Simulation summary

one O2 molecule on free-standing monolayer h-BN with a four-atom hole (one N and its three neighbours) whose 6 rim atoms each carry one H; rev-vdW-DF2 on r2SCAN+rVV10 geometries (remark: r2SCAN+rVV10 missed its lab check on the few such cases measured; partly strain, at r2SCAN+rVV10's lattice constant); energy relative to the free gas (at the transition state for passing through) 0.87 eV; barrier to pass through the sheet from its physisorption well 1.00 eV
one He atom on free-standing 1H-MoS2 monolayer containing one O_S substitution in the upper S sublayer; HSE06-D3(BJ) on r2SCAN+rVV10 geometries (remark: r2SCAN+rVV10 missed its lab check on the few such cases measured; partly strain, at r2SCAN+rVV10's lattice constant); energy relative to the free gas (at the transition state for passing through) 5.41 eV; barrier to pass through the sheet from its physisorption well on the upper side 5.44 eV